DFT results

[DFT-r2SCAN] CoSn2 (I4/mcm), -1.5% uniaxial strain along [110]: mean lateral strain ε_lat = 0.377 %
[r2SCAN+D3(BJ)] kawazulite (Bi2Te2Se), -1.5% strain applied along the [1-100] axis: mean lateral strain ε_lat = 0.492 %
[DFT-r2SCAN] Hf2V3Pt (R-3m), -1.5% uniaxial strain along [0001]: mean lateral strain ε_lat = 0.531 %
[DFT-r2SCAN] Ca2MgF6 (#162), -3% strain applied along the [0001] axis: mean lateral strain ε_lat = 0.883 %
[DFT-HSE06] Zn2Cd3Te5 (#160), +3% strain applied along the [11-20] axis: mean lateral strain ε_lat = -0.915 %
[DFT-r2SCAN] CdRh5 (#123), +2.4% strain applied along the [110] axis: mean lateral strain ε_lat = -0.733 %
[DFT-r2SCAN] D023 InPd3, +2% strain applied along the [001] axis: mean lateral strain ε_lat = -0.849 %
[DFT-r2SCAN] akimotoite (MgSiO3) (R-3), +1.5% uniaxial strain along [0001]: mean lateral strain ε_lat = -0.188 %
[rev-vdW-DF2] Sb2Se2Te (#166), -3% strain applied along the [0001] axis: mean lateral strain ε_lat = 0.786 %
[DFT-HSE06] SnNiO3 (#148), -1.5% strain applied along the [11-20] axis: mean lateral strain ε_lat = 0.505 %
[DFT-r2SCAN] HfO2 (#137), +1% strain applied along the [110] axis: mean lateral strain ε_lat = -0.198 %
[DFT-r2SCAN] chalcopyrite CuBSe2, +3% strain applied along the [110] axis: mean lateral strain ε_lat = -0.795 %